DFT results

At the rSCAN level, CuPdAu7 (P312) (remark: doubtful: it includes the strain energy of another functional's geometry) shows a mixing energy relative to Pd2Au7 and Cu2Au7 in the P-31m structure of -6.334 meV per atom.